## (0001) surface of β-Si3N4 terminated by NH2 (6.0 nm⁻²) and NH (6.0 nm⁻²), etch step (*N)2(*NH)Si(OH) + H2O(g) + NH3(g) → (*N)(*NH)Si(OH)2 + *NH + NH3(g) (H2O breaking the Si-N back bond (to *N), with NH3 as the proton's relay), 1.50 nm² cell
r2SCAN+rVV10 results
zero-point correction to the activation barrier (from the adsorbed state): 0.01 eV
zero-point correction to the transition-state energy (relative to the separated reactants): 0.17 eV
zero-point correction to the co-adsorption energy of both molecules before reaction: 0.16 eV
zero-point correction to the reaction energy (from the separated reactants to the separated products): 0.12 eV

## AlN (aluminum nitride), C–Mg defect pair (C_N–Mg_Al), charge 0, spin 1, about Cs symmetry, nucleus: N with 4 Al at 1.88 to 1.90 Å, 2.97 Å from the atom with the most spin, mean of 2 alike
DFT-HSE06 results
remark: the ground state is unsure; the sign means little, as η is near 1
quadrupole coupling eQVzz/h of ¹⁴N: 0.25 MHz
field-gradient asymmetry η: 0.90

## gas-phase proton-transfer reaction BHCl2 + H2 → BH2Cl + HCl
r2SCAN-D4//ωB97X-D3(BJ) results
reaction enthalpy at 298 K: 86.2 kJ/mol

## gas-phase electron-impact dipolar dissociation of W(CO)4(C5H5N) to W(CO)4⁻ + C5H5N⁺ + e⁻, py: pyridine
ωB97M-V//ωB97X-D3(BJ) results
remark: not checked against measurements
thermochemical threshold energy at 0 K: 8.99 eV

## solution-phase reaction CH3C(O)OOH + SiF3(SiH2SiH3) → CH3COOH + SiF3(OSiH2SiH3) (solvent: water), undissociated molecules at 1 mol/L in pure water, no explicit solvent
DLPNO-CCSD(T)/CBS//B3LYP-D4 plus ωB97M-V/SMD solvation results
remark: checked against only a few measurements
Gibbs energy of reaction at 25 °C: -539.1 kJ/mol

## reaction Mo((CH3)3CN)2(N(CH3)2)* → Mo((CH3)3CN)(N(CH3)2)* + (CH3)3CN* on Mo/Si-terminated tetragonal MoSi2(110)
r2SCAN+rVV10//rev-vdW-DF2 results
remark: this method puts whole depositions too far uphill
reaction energy (each species adsorbed separately): -0.99 eV

## cubic Co (cobalt) [Fm-3m], (100) surface plane, unreconstructed
LDA on rescaled PBEsol geometries results
remark: not checked against measurements
surface energy: 3.23 J/m2
experiment: Co (Fm-3m): mean surface energy 2.282 J/m² (high temperature, near melting point)

## hydroxylated α-cristobalite SiO2(101) (single silanols, 4.9 OH/nm²), band of the B-O stretch of O bonded to B and Si (one mode per cell) at the reacting site after the step O-SiMe3* + BCl3 → O-BCl2* + SiMe3Cl (earlier: SiMe3(NMe2) binds at O-H and loses NMe2 as HNMe2), 1.6 nm² cell
DFT-PBEsol results
remark: the product may have lower forms
mean length of the stretching bonds: 1.325 Å

## HCOO on CO-precovered Mo(321) (9.0 CO/nm²), 1.11 nm² cell
rev-vdW-DF2 results
remark: the layer rearranges into a higher form than its reference, and a lower one may exist; the layer has a lower arrangement that the search missed; the search may have missed a lower arrangement of the layer
shortest bond from adsorbate O to surface Mo: 2.15 Å
longest O-C bond length within the adsorbate: 1.30 Å
C-H bond length within the adsorbate: 1.10 Å

## MgAl2O4 in the amorphous state, one Ar atom, at one cell's bottleneck, in a ring of 4 Al, 1 Mg and 5 O atoms, centred 1.12 Å from the nearest atom of the undisturbed glass, closest contact Ar to Al 2.24 Å
r2SCAN on r2SCAN+rVV10 geometries results
remark: not checked against measurements; a learned potential made the glass; bonds of the glass change; a lower path may be missing
barrier to permeation (highest point of the easiest path through the glass, relative to the free gas): 4.39 eV
barrier to diffusion (highest point of the easiest path through the glass, relative to the lowest site): 3.40 eV

## cubic diamond (carbon), substitutional W atom (W_C), charge -1, spin 1/2, about D2d symmetry, nucleus: C with 3 C at 1.50 Å and 1 W at 1.86 Å, 1.86 Å from the atom with the most spin, mean of 4 alike
DFT-HSE06 results
isotropic ¹³C hyperfine coupling a: -14.4 MHz
axial ¹³C hyperfine coupling b (A∥ = a + 2b): 0.57 MHz
net spin on the atom (in its Voronoi cell): 0.025 electrons
net s spin on the atom (in its PAW sphere): -0.002 electrons
net p spin on the atom (in its PAW sphere): -0.012 electrons

## Ge (germanium), substitutional W atom (W_Ge), at the measured lattice, charge 0, spin 1, about Td symmetry, nucleus: Ge with 3 Ge at 2.45 Å and 1 W at 2.48 Å, 2.48 Å from the atom with the most spin, mean of 4 alike
PBEsol on HSE06 geometries results
net spin on the atom (in its Voronoi cell): 0.028 electrons

## Cl-terminated Si0.5Ge0.5(100)-(2×1) (one Cl per dimer atom), one impact of a neutral 50 eV Ar atom, incident along the normal, aimed at a point 0.1 Å from the highest atom, which is Cl, on a line that passes 0.10 Å from Cl 2.0 Å above the top and 0.75 Å from Ge at the top, slab at 0 K, at the moment of the greatest force on the projectile
r2SCAN molecular dynamics results
remark: one trajectory, not a mean
force on the projectile: 81.0 eV/Å
distance from the projectile to the nearest Cl atom: 1.33 Å
kinetic energy of the projectile: 12.84 eV

## adsorbed Ta monomer on compressively strained Ir(111) (3%, biaxial)
DFT-PBEsol results
remark: not checked against measurements
hopping diffusion barrier in the easiest direction: 0.492 eV

## hydroxylated (0001)-oriented α-Al2O3 slab with 5.1 singly coordinated and 5.1 bridging OH groups per nm², C atom (in C9H24HfN3; bonded to 3 H and N; one of 3 alike) of the adsorbed product of the step O-H* + Hf(NEtMe)4 → O-Hf(NEtMe)3* + HNEtMe, coverage 0.73 per nm²
PBEsol ΔSCF on r2SCAN+rVV10 geometries results
remark: its lab check passed, but had no case like this; the product may have lower forms
core-level C 1s binding energy (from the vacuum level of the adsorbate-free surface, calibrated to one measured line): 290.28 eV

## a-InGaZnO (In:Ga:Zn = 2:1:3), In atom (bonded to 5 O; 2.76 Å from the defect) at interstitial H (charge -1; as a hydroxyl; nearest metals Zn at 2.6 Å, Zn at 2.6 Å, In at 2.6 Å, In at 2.8 Å and In at 2.8 Å)
DFT-r2SCAN results
remark: such values missed their lab check, which had only other elements; a learned potential made the glass; it may ionize in a larger cell; metals trap two of the electrons, and in HSE06 such forms are almost never as stable as charge +1; includes a lasting rearrangement of the glass
quadrupole coupling C_Q of ¹¹⁵In: -175 MHz
field-gradient asymmetry η: 0.40

## polar orthorhombic (Pca21) ZrO2 with V on 12.5% of the cation sites and N on 6.25% of the anion sites, stress-free, one quasi-random Zr28V4O60N4 cell
HSE06 on r2SCAN+rVV10 geometries results
remark: not checked against measurements; the polar phase is strongly distorted; a more distorted form of the stress-free polar phase is lower
calculated band gap (counting any defect levels): 3.70 eV

## the aqueous oxidation of the Si-H bond of Si(OSiH3)(SiH3)2-H (a cluster model of silicon's native oxide) by H2O2 with NH3, 3 further explicit waters, etchant at 1 mol/L, its parts already together, multistep oxidation
B3LYP-D4/C-PCM results
remark: this method missed its lab check
Gibbs energy rise at 25 °C (between the two points that set ωB97M-V's barrier): 74.5 kJ/mol

## a 3-atom Sb cluster on bare GaAs(110), lowest heaped or upright form
r2SCAN+rVV10 results
shortest Sb-Sb distance within the cluster: 2.72 Å
shortest distance to a surface As atom: 2.59 Å
net Bader charge on the cluster: 0.07 e
net Hirshfeld spin moment on the cluster: 0.8 μB
adhesion energy against the free cluster frozen in this shape (positive if bound): 2.86 eV

## amorphous In-Ga-Zn oxide (In:Ga:Zn = 1:3:2), O atom (bonded to 1 In, 1 Ga and 1 Zn; 3.59 Å from the defect) at interstitial H (charge +1; as a hydroxyl; nearest metals Zn at 2.3 Å, Ga at 2.3 Å, Zn at 2.8 Å, Ga at 2.9 Å and Ga at 3.0 Å)
LAK on r2SCAN geometries results
remark: such values missed their lab check; a learned potential made the glass; includes a lasting rearrangement of the glass
quadrupole coupling C_Q of ¹⁷O: 6.11 MHz

## m-hafnium oxide, Lu–Si defect pair (Lu_Hf–Si_Hf), charge 0, spin 1/2, about C1 symmetry, nucleus: Hf with 7 O at 2.05 to 2.23 Å, 2.16 Å from the atom with the most spin
PBEsol on HSE06 geometries results
remark: a lower, rearranged state exists
net spin on the atom (in its Voronoi cell): -0.003 electrons

## rutile TiO2 with 1 Gd for Ti and 1 Ta for Ti in 16 formula units, lowest arrangement found, stress-free, space group Cm, the ideal rutile cell's axes a ≤ b
PBEsol on r2SCAN+rVV10 geometries results
remark: this method missed its lab check; the rutile cell can't hold a distortion that may lower it
optical permittivity along a: 6.97
optical permittivity along b: 6.97
optical permittivity along c: 8.09

## tetragonal polymorph of ZrO2 (P42/nmc) with 12.5% of its cations replaced by Ce so that one cation plane normal to the polar phase's a axis is filled before the adjacent one is started, stress-free, Zr28Ce4O64 cell
DFT (LDA) results
remark: not checked against measurements
mean optical permittivity: 5.90

## a-InGaZnO (In:Ga:Zn = 1:3:6), Zn atom (bonded to 4 O; 3.19 Å from the defect) at an O vacancy (charge +2; the missing O was bonded to 1 Ga and 3 Zn; nearest metals Zn at 2.3 Å, Zn at 2.5 Å, Zn at 2.6 Å, Ga at 2.8 Å and Zn at 3.2 Å)
DFT-r2SCAN results
remark: not checked against measurements; a learned potential made the glass; includes a lasting rearrangement of the glass; without the cell's charged background, about 0.2 eV higher per unit of positive charge; with the core hole its sign may differ
initial-state Zn 1s binding-energy shift (relative to its element's mean in the defect-free film): -0.02 eV
initial-state Zn 1s binding-energy shift (relative to the same atom without the defect): -0.02 eV

## hydroxylated m-ZrO2(-111) at a bridging OH coverage of 4.5 nm⁻², Cl atom (bonded to Si, and to Zr of the surface; accepting an H bond from O) of intact adsorbed Si2Cl6, coverage 0.75 per nm²
r2SCAN on r2SCAN+rVV10 geometries results
remark: partly dissociated, with a bond stretched by over 18%; a bond of the surface opens
Bader charge of Cl (ground state): -0.76 e
Bader charge of Cl (with the core hole, counting its charge): -0.03 e
adsorbate's gain of Bader electrons with the core hole (which overstates the charge transfer): 0.16

## amorphous In-Ga-Zn oxide (In:Ga:Zn = 3:1:2), O atom (neighbours Ga at 1.99 Å (which has 5 O), Ga at 2.02 Å (5 O), Zn at 2.12 Å (4 O), In at 2.25 Å (6 O)), defect-free, quenched sample 7, 1 eV broadening, energy scale calibrated to ZnO's measured peak
r2SCAN with half a core hole results
remark: not checked against measurements; a learned potential made the glass
peak cross-section of the O K-edge absorption (1st of 4 peaks): 1.08 Mb
peak cross-section of the O K-edge absorption (2nd of 4 peaks): 1.05 Mb
peak cross-section of the O K-edge absorption (3rd of 4 peaks): 0.88 Mb
peak cross-section of the O K-edge absorption (4th of 4 peaks): 0.56 Mb

## Si [Fd-3m], Ta on Si's site at the 90° Shockley partial, Burgers vector 1/6⟨112⟩, line along ⟨110⟩, glide plane (111), core structure: glide set, with the double-period reconstruction, one defect per 15.4 Å of line
DFT-r2SCAN results
remark: this method missed its lab check
binding energy to the dislocation (positive if they attract, Fermi level 0.07 eV above the valence band): 1.33 eV
binding energy to the dislocation (positive if they attract, Fermi level 0.59 eV above the valence band): 1.36 eV

## reaction chd* → cyclo[CH2CHCHCHCHCH]* + H* on Ru(0001) precovered with 0.6 cymene per nm², 1.59 nm² cell, chd: 1,3-cyclohexadiene, cymene: p-cymene
optB88-vdW//rev-vdW-DF2 results
remark: the same calculation in rev-vdW-DF2 missed its lab check on clean surfaces' barriers; any barrier to entering the layer is left out
energy of the transition state relative to the gas-phase reactant: -1.99 eV

## gaseous MnCp(NCMe), name: (acetonitrile)(cyclopentadienyl)manganese
ωB97M-V//ωB97X-D3(BJ) results
remark: not checked against measurements; a ground state's spin is unsure; spin-contaminated
adiabatic electron affinity: 0.09 eV

## cubic GaSb (gallium antimonide) [F-43m], Zn on Ga's site at the Ga core of the 30° Shockley partial, Burgers vector 1/6⟨112⟩, line along ⟨110⟩, glide plane (111), core structure: glide set, with its core atoms paired along the line, one defect per 17.3 Å of line
DFT-r2SCAN results
remark: this method missed its lab check in Si; includes the potential of a charged line, which depends on the cell
binding energy to the dislocation (positive if they attract, Fermi level 0.09 eV above the valence band): 0.00 eV
binding energy to the dislocation (positive if they attract, Fermi level 0.36 eV above the valence band): 0.00 eV

## GaF3 (amorphous), reaction Ga* + 3 F* + 2 H(Me2amd)(g) → Ga vacancy + GaF(Me2amd)2(g) + 2 HF(g) (Me2amd = N,N'-dimethylacetamidinate) at a top Ga atom (originally bonded to 5 F), 1.39 nm² cell
HSE06-D3(BJ)//r2SCAN+rVV10 results
remark: r2SCAN+rVV10 missed its lab check on which materials etch; one site of one small amorphous model
overall reaction energy per atom removed: 2.23 eV

## freestanding ZrO2 membrane with (101) faces and 6 cation layers, derived from the tetragonal P42/nmc polymorph, indexed on a 3.6 × 3.6 × 5.2 Å cell, bare, doped with 2 Sc for Zr and 1 O vacancy per 45 Å² cell, dopants in the middle layers
r2SCAN+rVV10 results
remark: not checked against measurements; the doped film is only metastable; the k-mesh can miss a band edge
ionisation energy (face with the higher vacuum level): 7.15 eV
ionisation energy (face with the lower vacuum level): 6.79 eV
electron affinity (face with the higher vacuum level): 2.98 eV
electron affinity (face with the lower vacuum level): 2.61 eV
calculated band gap (counting any surface states): 4.17 eV